Relaxed structures from a DFT study of Mg on Si's site at the 90° Shockley partial in Si (Fd-3m)

They can include metastable forms and reference structures, such as a clean host or a free molecule. Learned potentials proposed many of the starting structures, and made any amorphous part.

The defect in the dipole's cell (MgSi575, charge -2), relaxed in r2SCAN:
576
Lattice="18.8433 -18.9121 -0.0004 21.0148 18.9121 -0.0003 0 0 15.3992" pbc="T T T"
Si 16.442 -13.003 0.029
Si 23.081 -12.993 0.041
Si 18.658 -12.212 0.03
Si 25.253 -12.16 0.038
Si 11.926 -9.856 0.022
Si 7.473 -6.654 0.044
Si 9.704 -5.788 0.041
Si 35.314 2.731 0.044
Si 30.727 3.394 0.02
Si 30.702 5.798 0.047
Si 32.94 6.657 0.03
Si 26.254 9.057 0.004
Si 28.493 9.86 0.027
Si 15.152 12.194 0.005
Si 21.753 12.209 0.029
Si 17.339 12.991 0.032
Si 23.969 12.996 0.04
Si 21.005 -16.153 0.087
Si 16.518 -15.369 0.06
Si 9.695 -3.372 0.063
Si 31.757 -2.829 0.143
Si 5.067 -2.748 0.097
Si 37.894 -0.393 0.14
Si 35.601 0.358 0.112
Si 8.647 2.897 0.127
Si 4.337 3.567 0.094
Si 17.242 15.335 0.072
Si 23.871 15.357 0.077
Si 19.411 16.164 0.074
Si 4.744 -0.391 0.247
Si 2.49 0.402 0.168
Si 9.093 0.619 0.528
Si 31.12 -0.599 0.602
Si 11.36 0.629 1.425
Si 28.967 -0.663 1.573
Si 15.739 -0.397 1.704
Si 26.398 -3.619 1.837
Si 13.148 -3.474 1.825
Si 19.902 -3.542 1.842
Si 28.599 -2.944 1.825
Si 15.447 -2.743 1.826
Si 22.14 -2.737 1.841
Si 22.413 -0.386 1.796
Si 17.999 0.394 1.779
Si 24.676 0.401 1.762
Si 18.284 2.742 1.828
Si 24.974 2.749 1.848
Si 11.775 2.911 1.787
Si 20.521 3.547 1.847
Si 13.99 3.595 1.81
Si 14.053 5.933 1.849
Si 21.94 -9.853 1.92
Si 15.291 -9.844 1.921
Si 28.521 -9.794 1.874
Si 17.522 -9.058 1.914
Si 10.812 -9.027 1.949
Si 24.134 -9.049 1.914
Si 30.739 -6.784 1.875
Si 17.559 -6.694 1.878
Si 24.151 -6.71 1.88
Si 13.083 -5.855 1.877
Si 19.791 -5.902 1.876
Si 26.351 -5.947 1.863
Si 27.277 3.478 1.853
Si 20.631 5.906 1.876
Si 27.339 5.861 1.895
Si 16.257 6.708 1.864
Si 22.865 6.698 1.889
Si 9.686 6.802 1.865
Si 16.277 9.054 1.895
Si 22.898 9.061 1.919
Si 11.905 9.812 1.874
Si 18.479 9.847 1.914
Si 25.13 9.846 1.932
Si 18.44 12.198 1.948
Si 17.68 -16.148 1.99
Si 19.879 -15.355 1.999
Si 13.085 -13.028 1.957
Si 19.779 -13 1.96
Si 15.311 -12.216 1.951
Si 21.976 -12.205 1.959
Si 10.826 -6.622 1.954
Si 32.92 -5.979 1.955
Si 6.317 -5.884 1.974
Si 32.86 -3.651 2.011
Si 6.244 -3.513 2.01
Si 34.987 -2.759 2.001
Si 8.466 -2.648 2.023
Si 39.013 0.404 2.043
Si 31.946 2.653 1.99
Si 5.438 2.77 2.029
Si 34.17 3.509 1.979
Si 7.566 3.662 2.039
Si 7.508 5.994 1.969
Si 29.593 6.644 1.955
Si 29.604 9.042 1.958
Si 25.105 12.217 1.962
Si 20.636 13.002 1.955
Si 20.533 15.359 1.99
Si 22.731 16.151 2.005
Si 1.408 -0.399 2.074
Si 34.59 -0.411 2.114
Si 5.81 0.423 2.196
Si 8.088 -0.311 2.385
Si 32.298 0.31 2.353
Si 12.372 -0.305 3.422
Si 28.046 0.292 3.568
Si 14.664 0.404 3.601
Si 12.024 -2.646 3.74
Si 19.086 -0.4 3.708
Si 25.753 -0.4 3.672
Si 21.345 0.403 3.728
Si 14.996 2.747 3.726
Si 10.772 3.76 3.737
Si 18.637 -9.844 3.845
Si 25.226 -9.824 3.844
Si 14.167 -9.051 3.842
Si 20.851 -9.05 3.84
Si 27.423 -9.045 3.803
Si 14.197 -6.67 3.806
Si 20.884 -6.691 3.806
Si 27.427 -6.725 3.792
Si 29.648 -6.044 3.792
Si 16.452 -5.904 3.798
Si 23.098 -5.888 3.802
Si 29.649 -3.739 3.766
Si 16.553 -3.54 3.757
Si 23.202 -3.531 3.774
Si 18.814 -2.752 3.763
Si 25.424 -2.746 3.76
Si 28.403 2.648 3.771
Si 21.612 2.755 3.768
Si 17.217 3.539 3.752
Si 23.875 3.541 3.779
Si 17.322 5.896 3.786
Si 23.973 5.905 3.81
Si 10.779 6.065 3.778
Si 12.998 6.742 3.779
Si 19.539 6.695 3.803
Si 26.229 6.669 3.825
Si 13.002 9.063 3.8
Si 19.571 9.053 3.835
Si 15.202 9.831 3.832
Si 21.785 9.851 3.845
Si 21.002 -16.152 3.933
Si 16.553 -15.352 3.914
Si 16.454 -12.992 3.881
Si 23.081 -12.992 3.891
Si 18.669 -12.204 3.88
Si 25.254 -12.158 3.888
Si 11.928 -9.854 3.871
Si 7.471 -6.65 3.896
Si 9.704 -5.787 3.891
Si 9.695 -3.372 3.913
Si 31.783 -2.873 3.945
Si 5.066 -2.744 3.944
Si 35.358 2.757 3.914
Si 30.738 3.379 3.894
Si 4.336 3.567 3.942
Si 30.714 5.795 3.884
Si 32.949 6.658 3.882
Si 26.255 9.053 3.854
Si 28.491 9.866 3.879
Si 15.172 12.162 3.87
Si 21.752 12.211 3.876
Si 17.345 12.999 3.875
Si 23.967 13 3.888
Si 17.249 15.352 3.914
Si 23.87 15.36 3.925
Si 19.425 16.16 3.922
Si 37.966 -0.391 3.977
Si 2.482 0.403 4.009
Si 35.717 0.402 3.993
Si 8.646 2.899 3.976
Si 4.739 -0.389 4.091
Si 31.37 -0.591 4.378
Si 9.091 0.621 4.377
Si 11.357 0.63 5.275
Si 29.138 -0.598 5.424
Si 15.743 -0.397 5.55
Si 22.432 -0.388 5.65
Si 18.004 0.395 5.621
Si 24.703 0.393 5.63
Si 11.775 2.911 5.636
Si 28.522 -9.794 5.724
Si 30.739 -6.779 5.728
Si 17.56 -6.691 5.728
Si 24.172 -6.687 5.731
Si 13.084 -5.855 5.726
Si 19.792 -5.9 5.726
Si 26.377 -5.911 5.715
Si 26.45 -3.57 5.692
Si 13.148 -3.474 5.674
Si 19.902 -3.54 5.694
Si 28.671 -2.884 5.681
Si 15.449 -2.743 5.675
Si 22.138 -2.736 5.695
Si 18.284 2.745 5.675
Si 24.984 2.742 5.699
Si 20.522 3.545 5.693
Si 27.29 3.462 5.713
Si 13.989 3.595 5.658
Si 27.343 5.849 5.746
Si 14.053 5.933 5.697
Si 20.631 5.903 5.723
Si 16.26 6.698 5.717
Si 22.863 6.698 5.735
Si 9.686 6.802 5.715
Si 11.905 9.816 5.724
Si 17.696 -16.142 5.848
Si 13.096 -13.016 5.812
Si 19.787 -12.993 5.811
Si 15.321 -12.208 5.803
Si 21.984 -12.197 5.81
Si 15.295 -9.838 5.772
Si 21.95 -9.842 5.77
Si 17.526 -9.054 5.765
Si 10.814 -9.027 5.799
Si 24.145 -9.032 5.764
Si 10.826 -6.622 5.803
Si 32.924 -5.982 5.797
Si 6.313 -5.876 5.821
Si 32.866 -3.654 5.848
Si 34.999 -2.761 5.845
Si 31.977 2.657 5.848
Si 34.19 3.525 5.836
Si 7.508 5.994 5.819
Si 29.598 6.631 5.799
Si 16.285 9.039 5.75
Si 29.607 9.036 5.8
Si 22.897 9.062 5.766
Si 25.128 9.847 5.778
Si 18.479 9.851 5.762
Si 18.443 12.205 5.796
Si 25.104 12.219 5.809
Si 20.641 13.002 5.807
Si 20.538 15.359 5.843
Si 19.892 -15.349 5.852
Si 6.242 -3.507 5.858
Si 8.465 -2.647 5.872
Si 1.422 -0.397 5.929
Si 39.034 0.411 5.904
Si 5.436 2.77 5.878
Si 7.565 3.662 5.888
Si 22.735 16.153 5.856
Si 34.709 -0.4 5.954
Si 5.807 0.423 6.043
Si 8.086 -0.309 6.233
Si 32.467 0.333 6.164
Si 12.372 -0.304 7.27
Si 14.665 0.405 7.447
Si 25.808 -0.383 7.542
Si 28.162 0.274 7.488
Si 27.434 -6.715 7.643
Si 29.652 -6.025 7.645
Si 16.452 -5.902 7.648
Si 29.674 -3.714 7.633
Si 16.552 -3.539 7.607
Si 23.214 -3.524 7.621
Si 18.813 -2.751 7.613
Si 25.436 -2.725 7.61
Si 12.023 -2.645 7.589
Si 19.083 -0.399 7.553
Si 21.34 0.404 7.569
Si 28.416 2.643 7.638
Si 14.996 2.748 7.575
Si 21.61 2.756 7.615
Si 17.219 3.539 7.604
Si 23.873 3.543 7.622
Si 10.771 3.759 7.587
Si 17.323 5.895 7.641
Si 10.779 6.063 7.627
Si 12.999 6.739 7.627
Si 13.003 9.059 7.647
Si 16.459 -12.988 7.734
Si 23.084 -12.989 7.741
Si 18.673 -12.2 7.731
Si 25.256 -12.154 7.738
Si 11.931 -9.85 7.722
Si 18.64 -9.84 7.695
Si 25.23 -9.819 7.694
Si 14.169 -9.048 7.693
Si 20.854 -9.046 7.69
Si 27.426 -9.038 7.652
Si 14.198 -6.667 7.656
Si 20.889 -6.687 7.655
Si 7.469 -6.644 7.738
Si 23.103 -5.881 7.652
Si 9.704 -5.785 7.739
Si 30.742 3.384 7.741
Si 30.721 5.8 7.73
Si 23.97 5.907 7.655
Si 19.54 6.694 7.65
Si 26.225 6.673 7.668
Si 32.954 6.664 7.735
Si 19.572 9.051 7.682
Si 26.253 9.056 7.698
Si 15.204 9.827 7.678
Si 21.786 9.849 7.695
Si 28.487 9.874 7.716
Si 15.175 12.157 7.713
Si 21.754 12.209 7.728
Si 17.347 12.998 7.725
Si 23.969 12.998 7.739
Si 21.006 -16.15 7.788
Si 16.56 -15.348 7.769
Si 9.694 -3.37 7.762
Si 31.816 -2.858 7.779
Si 5.067 -2.745 7.797
Si 37.99 -0.388 7.841
Si 35.367 2.762 7.774
Si 8.645 2.897 7.826
Si 4.339 3.57 7.794
Si 17.249 15.351 7.766
Si 23.873 15.358 7.776
Si 19.427 16.16 7.774
Si 4.744 -0.389 7.944
Si 2.491 0.405 7.865
Si 35.752 0.409 7.869
Si 31.419 -0.557 8.081
Si 9.089 0.619 8.227
Si 11.358 0.629 9.124
Si 29.169 -0.621 9.446
Si 15.741 -0.396 9.397
Si 26.434 -3.578 9.541
Si 13.147 -3.473 9.523
Si 19.904 -3.539 9.542
Si 15.447 -2.742 9.524
Si 22.142 -2.735 9.542
Si 22.417 -0.385 9.493
Si 18.002 0.394 9.468
Si 24.677 0.403 9.46
Si 18.285 2.743 9.525
Si 24.973 2.749 9.545
Si 11.775 2.91 9.486
Si 20.522 3.547 9.541
Si 13.99 3.595 9.508
Si 14.053 5.933 9.547
Si 15.297 -9.835 9.622
Si 21.947 -9.844 9.62
Si 28.521 -9.795 9.572
Si 17.528 -9.052 9.615
Si 10.812 -9.022 9.647
Si 24.142 -9.036 9.614
Si 30.74 -6.786 9.572
Si 17.562 -6.69 9.578
Si 24.166 -6.692 9.581
Si 32.928 -5.997 9.642
Si 13.083 -5.853 9.575
Si 19.794 -5.898 9.575
Si 26.368 -5.917 9.565
Si 28.65 -2.905 9.552
Si 27.272 3.478 9.554
Si 20.631 5.906 9.573
Si 27.337 5.862 9.588
Si 16.258 6.706 9.57
Si 22.865 6.697 9.585
Si 29.584 6.664 9.626
Si 9.685 6.801 9.564
Si 16.278 9.052 9.608
Si 22.898 9.061 9.617
Si 29.6 9.056 9.635
Si 11.906 9.81 9.57
Si 18.48 9.844 9.609
Si 25.13 9.846 9.629
Si 18.444 12.194 9.642
Si 17.693 -16.143 9.706
Si 19.889 -15.35 9.706
Si 13.1 -13.01 9.666
Si 19.786 -12.993 9.663
Si 15.323 -12.205 9.655
Si 21.982 -12.198 9.66
Si 10.826 -6.619 9.652
Si 6.316 -5.883 9.674
Si 32.876 -3.676 9.674
Si 6.243 -3.511 9.711
Si 34.999 -2.766 9.7
Si 8.465 -2.648 9.723
Si 31.972 2.702 9.695
Si 5.436 2.769 9.73
Si 34.197 3.532 9.696
Si 7.565 3.661 9.739
Si 7.507 5.993 9.669
Si 25.105 12.218 9.66
Si 20.639 13 9.657
Si 20.538 15.357 9.695
Si 22.735 16.151 9.707
Si 1.43 -0.398 9.783
Si 34.718 -0.403 9.816
Si 39.048 0.411 9.768
Si 5.805 0.422 9.899
Si 32.496 0.389 9.913
Si 8.085 -0.31 10.086
Si 12.374 -0.304 11.12
Si 30.918 -0.712 11.251
Si 27.95 0.302 11.301
Si 14.667 0.404 11.298
Si 12.024 -2.646 11.44
Si 19.074 -0.4 11.401
Si 25.681 -0.383 11.411
Si 21.326 0.406 11.415
Si 14.997 2.748 11.425
Si 10.773 3.759 11.436
Si 18.637 -9.844 11.545
Si 25.222 -9.83 11.543
Si 27.416 -9.055 11.501
Si 14.166 -9.047 11.542
Si 20.851 -9.05 11.54
Si 14.196 -6.667 11.505
Si 20.884 -6.692 11.505
Si 27.416 -6.738 11.49
Si 29.637 -6.086 11.498
Si 16.451 -5.902 11.497
Si 23.097 -5.887 11.502
Si 29.654 -3.793 11.472
Si 16.55 -3.54 11.455
Si 23.202 -3.532 11.474
Si 18.811 -2.752 11.461
Si 25.42 -2.735 11.463
Si 28.373 2.657 11.48
Si 21.607 2.757 11.465
Si 17.219 3.538 11.453
Si 23.869 3.545 11.474
Si 30.691 5.836 11.545
Si 17.323 5.896 11.49
Si 23.971 5.908 11.507
Si 10.78 6.064 11.477
Si 12.999 6.741 11.477
Si 19.54 6.696 11.502
Si 26.227 6.673 11.52
Si 13.002 9.061 11.498
Si 19.571 9.054 11.535
Si 15.195 9.848 11.539
Si 21.786 9.849 11.546
Si 21.003 -16.154 11.64
Si 16.541 -15.358 11.623
Si 16.452 -12.995 11.587
Si 23.08 -12.994 11.592
Si 18.666 -12.205 11.582
Si 25.252 -12.162 11.588
Si 11.927 -9.85 11.57
Si 7.472 -6.654 11.593
Si 9.704 -5.788 11.59
Si 9.695 -3.372 11.612
Si 31.769 -2.884 11.564
Si 5.066 -2.747 11.648
Si 35.347 2.739 11.641
Si 30.698 3.45 11.567
Si 4.336 3.565 11.645
Si 32.941 6.665 11.582
Si 26.254 9.054 11.55
Si 28.493 9.861 11.574
Si 15.159 12.185 11.584
Si 21.752 12.209 11.579
Si 17.347 12.983 11.569
Si 23.968 12.998 11.59
Si 17.256 15.324 11.608
Si 23.87 15.358 11.629
Si 19.423 16.159 11.623
Si 37.975 -0.39 11.688
Si 2.482 0.401 11.727
Si 8.647 2.898 11.676
Si 4.739 -0.391 11.8
Si 35.73 0.379 11.759
Si 9.092 0.619 12.077
Si 11.36 0.629 12.974
Si 29.134 -0.573 13.132
Si 15.742 -0.397 13.25
Si 18.002 0.394 13.321
Si 24.607 0.409 13.329
Si 11.775 2.911 13.336
Si 28.52 -9.798 13.422
Si 30.737 -6.796 13.43
Si 17.558 -6.693 13.427
Si 24.171 -6.688 13.431
Si 13.083 -5.855 13.426
Si 19.788 -5.902 13.425
Si 26.377 -5.91 13.413
Si 26.459 -3.566 13.386
Si 13.148 -3.474 13.374
Si 19.895 -3.543 13.392
Si 28.686 -2.878 13.373
Si 15.448 -2.743 13.375
Si 22.126 -2.738 13.392
Si 22.369 -0.385 13.354
Si 18.284 2.743 13.376
Si 24.963 2.751 13.4
Si 20.521 3.546 13.393
Si 27.268 3.482 13.411
Si 13.991 3.595 13.358
Si 14.053 5.934 13.398
Si 20.631 5.905 13.424
Si 27.335 5.862 13.447
Si 16.259 6.705 13.419
Si 22.865 6.698 13.436
Si 9.685 6.799 13.414
Si 11.907 9.803 13.426
Si 13.088 -13.025 13.508
Si 19.783 -12.997 13.513
Si 15.308 -12.206 13.501
Si 21.98 -12.199 13.51
Si 15.293 -9.838 13.471
Si 21.947 -9.844 13.47
Si 17.523 -9.054 13.464
Si 10.812 -9.027 13.499
Si 24.143 -9.034 13.464
Si 10.825 -6.623 13.503
Si 6.317 -5.885 13.524
Si 32.887 -5.912 13.494
Si 35.026 -2.792 13.536
Si 31.872 2.73 13.474
Si 34.115 3.518 13.523
Si 7.507 5.991 13.519
Si 29.595 6.63 13.498
Si 16.279 9.049 13.454
Si 29.605 9.032 13.5
Si 22.898 9.061 13.467
Si 25.13 9.846 13.479
Si 18.478 9.85 13.464
Si 18.44 12.203 13.499
Si 25.105 12.217 13.51
Si 20.637 13.002 13.509
Si 20.531 15.358 13.547
Si 17.687 -16.149 13.553
Si 19.883 -15.353 13.556
Si 32.838 -3.553 13.557
Si 6.245 -3.513 13.56
Si 8.466 -2.649 13.573
Si 34.554 -0.501 13.588
Si 1.408 -0.401 13.644
Si 39.012 0.401 13.629
Si 5.438 2.768 13.58
Si 7.566 3.66 13.588
Si 22.729 16.15 13.56
Mg 31.99 0.181 13.685
Si 5.81 0.422 13.747
Si 8.088 -0.311 13.935
Si 12.374 -0.304 14.971
Si 28.016 0.306 15.088
Si 14.667 0.404 15.149
Si 25.722 -0.395 15.204
Si 27.423 -6.731 15.34
Si 29.641 -6.053 15.341
Si 16.45 -5.904 15.348
Si 23.094 -5.891 15.35
Si 29.653 -3.749 15.324
Si 16.549 -3.542 15.308
Si 23.2 -3.535 15.315
Si 18.809 -2.753 15.314
Si 25.42 -2.744 15.301
Si 12.024 -2.646 15.29
Si 19.067 -0.401 15.262
Si 21.315 0.408 15.283
Si 14.997 2.748 15.276
Si 28.4 2.654 15.325
Si 21.604 2.758 15.319
Si 17.219 3.538 15.304
Si 23.866 3.548 15.328
Si 10.773 3.759 15.287
Si 17.324 5.894 15.339
Si 10.78 6.064 15.327
Si 13 6.738 15.329
Si 18.632 -9.85 15.393
Si 25.224 -9.827 15.393
Si 14.164 -9.051 15.392
Si 20.846 -9.054 15.389
Si 27.42 -9.05 15.35
Si 14.196 -6.67 15.356
Si 20.881 -6.695 15.353
Si 23.97 5.91 15.36
Si 19.54 6.695 15.352
Si 26.225 6.677 15.373
Si 13.003 9.057 15.351
Si 19.572 9.053 15.384
Si 21.787 9.848 15.396
Si 15.192 9.854 15.374
